Simulation summary

Compound	Symmetry	Case	Theory	Result	measured
Cs2TcCl6 (cesium hexachlorotechnetate)	#225	-	r2SCAN	rigidity modulus 7 GPa; Young's modulus E 17 GPa	-
C36 HfZn2	P63/mmc	(10-13) surface	r2SCAN	surface energy 1.89 J/m2	-
Mn4LiN4	#87	u: 6.8, j: 0.95, double counting: following, bands: pbesol, kelvin: 600	PBEsol+DMFT at 600 K with U = 6.8 eV and J = 0.95 eV	smaller of the magnetic-ion shares of the valence and conduction band edge states in DMFT, taken as 0 when no gap exists or a wide band sets it 0.00 %	-
RhSi	Pnma	-	r2SCAN	mass per unit volume 7.96 g/cm³; ΔE vs. competing phases -49 meV per atom; cohesive energy 5.89 eV atom⁻¹; Fermi-level density of states 0.27 per eV per atom	density 8.071 g/cm³ (MnP type, X-ray density)
BaSi6ON8	Imm2	-	diffusion Monte Carlo on cohesion (with LDA's fixed nodes)	atomisation energy per atom calculated with diffusion QMC 6.06 eV atom⁻¹	-
Mn2TaB4	#71	(112) surface	r2SCAN	surface energy 2.44 J/m2	-
K3CoI5	Pnma	element: Co	PBEsol+U+V (U and V by linear response)	band gap calculated with PBEsol+U+V 2.13 eV	-
BiTlP2S6	#4	-	r²SCAN+rVV10	mass per unit volume 4.65 g/cm³; ΔE vs. competing phases -17 meV per atom; cohesive energy 3.48 eV atom⁻¹	-
MoZrO4	#65	(100) surface	r2SCAN	surface energy 0.97 J/m2	-
stannite-type GaZn2CuSe4	-	-	the RPA on the bulk modulus (on r²SCAN's orbitals)	RPA bulk modulus 71.9 GPa	-
AlNaTe2	#140	-	r2SCAN	mass per unit volume 4.30 g/cm³; ΔE vs. competing phases 12 meV per atom; cohesive energy 3.13 eV atom⁻¹	-
CsHPO3F	P-1	-	HSE06	computed direct band gap 7.16 eV	-